Calculated properties

According to r²SCAN+U+rVV10, CoAgNaBr₄ in I4̄, #82 has a volume of 29.6 Å3/atom.

At the r2SCAN level, La7NiPt4 in Cm shows a La 5d contribution to N(EF) in states per eV per La atom of 0.94, a La 4f contribution to N(EF) in states per eV per La atom of 0.10, a Ni 3d contribution to N(EF) in states per eV per Ni atom of 0.20 and a Pt 5d contribution to N(EF) in states per eV per Pt atom of 0.083.

At the r²SCAN+rVV10 level, C₂₂H₂₄N₂NiO₈ in P1̄, #2 shows a dE_g/dP of -72.3 meV/GPa, a computed band-gap deformation potential dE_g/d ln V of 1.27 eV, a computed logarithmic volume derivative of the minimum direct bandgap of 1.18 eV and a bulk modulus (K) of 17.6 GPa.

At the r²SCAN+rVV10 level, SrLiRb₂Cl₅ in Cmc2₁, #36 shows an effective mass of electrons along the crystallographic a axis of 0.41 m_e, an electron effective mass along c of 0.51 m_e and an electron effective mass along the b axis of 0.60 m_e.

According to r²SCAN+rVV10, CsAuTe3 in C2/c has a Te 5p electron count per atom (filled states) of 4.3 and an occupied Te 5p band centre relative to the VBM of -2.38 eV.

According to r2SCAN, MgZn2-type Re₂Er has an elastic stiffness C11 of 322 GPa, an elastic stiffness C12 of 182 GPa, an elastic stiffness C13 of 164 GPa, an elastic stiffness C33 of 334 GPa and an elastic stiffness C44 of 43.6 GPa.

According to r²SCAN with spin–orbit coupling, PbBiO₅N in Cm, #8 has a r²SCAN bandgap including SOC of 2.30 eV.

At the r2SCAN level, In₃Cu₂Sr₂ in C2/m, #12 shows a magnitude of the Cu quadrupole coupling constant of 11.7 MHz and a highest nuclear quadrupole resonance frequency of copper of 6.01 MHz.

At the r2SCAN level, GaMgSr₂ in P4/mmm, #123 shows a volume-specific absorption cross-section σ_abs/V of a small sphere in H₂O (400–700 nm) of 35 μm²/μm³ and a volume-specific absorption cross-section σ_abs/V of a small sphere in H₂O (700–1350 nm) of 6.8 μm²/μm³.

According to r2SCAN, Zn₄ZrMg₃ in P4/mmm, #123 has an average atomic basin volume of magnesium from Bader analysis of 6.3 Å3, an average atomic basin volume of zirconium from Bader analysis of 17.3 Å3 and an average atomic basin volume of zinc from Bader analysis of 25.7 Å3.

At the r²SCAN+rVV10 level, CrCuCaTe₃ in P2₁/m, #11 shows an elastic stiffness C44 of 24.4 GPa, an elastic stiffness C55 of 21.1 GPa, an elastic stiffness C66 of 36.5 GPa, an elastic stiffness C15 of -1.4 GPa, an elastic stiffness C25 of -2.5 GPa and an elastic stiffness C35 of 6.6 GPa.

According to r2SCAN, Ga₃IrSc₂ in Fmmm, #69 has a plasma frequency ωp of 3.82 eV, a Fermi velocity vF (rms) of 4.85 ×10⁵ m/s, a ρλ of 17.4 ×10⁻¹⁶ Ω m², a lowest plasma frequency ωp of 3.18 eV, a highest plasma frequency ωp in any direction of 4.62 eV and a resistivity × MFP along the best axis of 12.0 ×10⁻¹⁶ Ω m².